DFT results

With transition-state theory on optB88-vdW//r2SCAN+rVV10 (no better than guessing on published processes), we obtain for the initial uptake of GeH4 with no inhibitor on Ge(100)-(2×1), with one H on each dimer atom versus amorphous SiO2 with 4.1 OH per nm² (precursor at 10 Pa) (remark: r2SCAN+rVV10 missed its lab check on sticking probabilities; first steps on ideal surfaces, not a film's selectivity; one patch of a glass that a learned potential made; the reference surface relaxed to a lower form; the slab has a lower form; this approach missed its lab check on selectivity) a log10 relative uptake rate (H-terminated Ge vs. SiO2, 400 °C) of 0.1, a log10 relative uptake rate (H-terminated Ge vs. SiO2, 500 °C) of 0.2 and a log10 relative uptake rate (H-terminated Ge vs. SiO2, 600 °C) of 0.3.